Calculated properties

We ran PET-MAD-S 1.6 (machine-learned potential) on Y5CuGa4 in P4/mmm and found that its E_f is -0.6 eV/atom.
When Rh3Cr in Pm-3m is calculated with DFT-r2SCAN, the lattice parameter a is 3.791 Å, the ρ is 10.99 g/cm^3, the mean nearest-neighbour distance is 2.681 Å and the mean bond length at the Rh site for 12-fold coordination is 2.681 Å.
We ran DFT-r2SCAN on Na2PtS2 in Immm and found that its hole conductivity effective mass (directional harmonic mean) is 1.130 m0.
When Sc2PtNiZn4 in Amm2 is calculated with DFT-r2SCAN, the mean atomic volume is 16 Å3/atom.
When Cd8S2O3SeTe2 in Pmm2 is calculated with DFT-HSE06, the calculated band gap is 0.0 eV.
When the Ge_Ga defect (next to 6 Ga, 3 Nb and 3 V) in Ga2VNb3C2 in P3m1 (1 in 8) is calculated with DFT-r2SCAN, the near-Fermi-level density of states (DOS, window half-width ≈ 0.4 eV) is 0.451 states/eV per atom.
We ran WC on the Pb_Y defect in B1 YN (1 in 16) (remark: doubtful) and found that its cell spin magnetic moment is 0.379 μB and its maximum spin magnetic moment on a single atom is 0.062 μB.
We ran DFT-r2SCAN on the In_Zn defect (site 4 of 5) in Zn5CdTe6 in P3m1 (1 in 15) and found that its calculated largest Eg near the Fermi energy is 1.103 eV and its calculated gap between the highest occupied and lowest unoccupied levels is 0.000 eV.
We ran r2SCAN+rVV10 on N substituting for S (site 2 of 5) in Mo3S5Se in P3m1 (1 in 20) and found that its lattice parameter a is 3.188 Å, its c-axis lattice parameter is 18.59 Å, its average distance from the dopant site to its 3 nearest neighbors is 2.003 Å and its volume change per atom is -1.419 %.
We ran DFT-HSE06 on NbBi2NaO6 in P21/c and found that its E_f is -1.8 eV/atom.
We ran DFT-r2SCAN on Zn4Rh2GeSi(11-20) surface in P-6m2 (4.1 Å film) and found that its near-Fermi-level density of states (DOS, window half-width ≈ 0.2 eV) is 0.604 states/eV per atom.
We ran DFT (LDA) on a neutral S-on-Se antisite (site 2 of 3) in TaW3S2Se6 in P-6m2 (48-atom cell) and found that its near-Fermi-level density of states (DOS, window half-width ≈ 0.4 eV) is 0.190 states/eV per atom.
We ran DFT-r2SCAN on Ta7MoSi4 in Immm (close pair) and found that its shortest Mo···Mo pair distance d_min is 2.807 Å.
When Tl2LiSbCl6 in C2/m is calculated with RS-DDH, the calculated largest Eg near the Fermi energy is 4.729 eV and the calculated gap between the highest occupied and lowest unoccupied levels is 4.729 eV.
We ran PET-MAD-S 1.6 (machine-learned potential) on ordered Sc8Se0.5S0.5 in P-62m and found that its mean atomic volume is 23 Å3/atom.
We ran DFT-HSE06 on a slab cut parallel to the (110) plane of AgAuCaSr (about 8 Å thick, with Hg for the outermost Ag) and found that its near-Fermi-level density of states (DOS, window half-width ≈ 0.2 eV) is 0.692 states/eV per atom.
When AlMn2Cr in P4/mmm is calculated with DFT (LDA) (remark: doubtful: the run may have ended in a false, metastable or unconverged electronic or spin state), the near-Fermi-level density of states (DOS, window half-width ≈ 0.4 eV) is 1.594 states/eV per atom and the maximum spin magnetic moment on a single atom is 0.000 μB.
We ran PET-MAD-S 1.6 (machine-learned potential) on Rh2V3 in I4/mmm and found that its elastic stiffness c44 is 77.72 GPa, its Hill-averaged Poisson ratio is 0.336, its speed of sound (longitudinal, polycrystalline) is 5.670 km/s, its S-wave velocity of the polycrystalline material is 2.820 km/s and its Debye temperature from elastic constants is 395.8 K.
We ran DFT-PBEsol on orthorhombic SnZnN2(010) surface in Pna21 (10.1 Å film) and found that its γ_surf is 1.6 J m-2.
When Ag2SrTe2(11-20) surface in P-3m1 (11.6 Å film) is calculated with vdW-DF-C09 (remark: doubtful: it includes the strain energy of another functional's geometry), the γ_surf is 0.6 J m-2.
In the lab, bulk In2Te3 (F-43m) shows a smallest direct gap of 1.14 eV (298 K). We ran r2SCAN+D3(BJ) on an isolated sheet of In2Te3 in P1 (1 layer) and found that its calculated direct gap Eg,dir is 1.246 eV.
We ran OFR2 on the La_i^× defect in SnZn5La2 in P21/m (32-atom cell, from the pure elements) (remark: doubtful: it includes the strain energy of another functional's geometry) and found that its E_form is 0.3 eV.
We ran DFT-r2SCAN on Au6Mg in P4/mmm and found that its near-Fermi-level density of states (DOS, window half-width ≈ 0.4 eV) is 0.267 states/eV per atom.
We ran DFT-HSE06 on the Sb_Zn defect in In3ZnAsTe4 in P1 (1 in 4) and found that its calculated largest Eg near the Fermi energy is 0.907 eV and its calculated gap between the highest occupied and lowest unoccupied levels is 0.000 eV.
When the (110) surface of Ni4ZnAl3 in P4/mmm (10.1 Å film) is calculated with DFT-HSE06, the calculated band gap is 0.0 eV.
When the (100) surface of MgZnSe2 in Pmn21 (4.1 Å film) is calculated with DFT-PBEsol, the ionization energy is 6.1 eV.
We ran DFT-HSE06 on the Se_Zn defect in ilmenite-type TiZnO3 (1 in 8) and found that its calculated gap between the highest occupied and lowest unoccupied levels is 2.518 eV.
We ran DFT-r2SCAN on a slab cut parallel to the (110) plane of InPtMg (about 11 Å thick) and found that its work function φ is 4.1 eV.
We ran DFT-PBEsol on vanadium replacing Zr in Pd9FeZr2 in P4/mmm (1 in 4) and found that its ΔE_sub is 2.5 eV.
When Zn6Cu2Mn(010) surface in C2/m (5.7 Å film) is calculated with vdW-DF-cx (remark: not the ground state), the near-Fermi-level density of states (DOS, window half-width ≈ 0.2 eV) is 0.486 states/eV per atom, the spin polarization near the Fermi level is -26.41 % and the maximum spin magnetic moment on a single atom is 3.800 μB.
When the Zn_Pt defect in FeSi-type AlPt (1 in 16) is calculated with DFT-HSE06 (remark: doubtful: it includes the strain energy of another functional's geometry), the ΔE_sub is 2.0 eV.
When CoLaBC(001) surface in P4/nmm (7.7 Å film) is calculated with DFT-r2SCAN (remark: doubtful), the work function φ is 2.6 eV.